{"compound": "iridium adatom on zirconium (0001)", "method": "transition-state theory on r²SCAN+rVV10 with PBEsol's prefactor", "remark": "this method missed its lab check on barriers; the adatom is metastable, as it's lower once it enters or rearranges the surface; probably depends on the cell's size; the slab's magnetism may be an artefact; the prefactor is assumed, and may be tenfold off", "site-exchange rate per path with a top-layer atom, 25 °C [s⁻¹]": 3.4e-07, "site-exchange rate per path with a top-layer atom, 100 °C [s⁻¹]": 0.0021, "site-exchange rate per path with a top-layer atom, 250 °C [s⁻¹]": 45, "site-exchange rate per path with a top-layer atom, 400 °C [s⁻¹]": 11000}